Computed values

ωB97M-V//ωB97X-D3(BJ) predicts that gaseous AlH(NEt2)⁻ (anion of: (diethylamido)hydridoaluminium) has a ground-state multiplicity of 1. ωB97M-V//ωB97X-D3(BJ) predicts that gaseous RuHF⁻ (anion of: fluorohydridoruthenium) has a ground-state multiplicity of 4. ωB97M-V//PBE0-D3(BJ) gives gaseous MoF4(OH) a spin multiplicity of the ground state of 2. ωB97M-V//ωB97X-D3(BJ) predicts that gaseous Au(PF3)⁻ (anion of: (trifluorophosphine)gold) has a ground-state multiplicity of 1.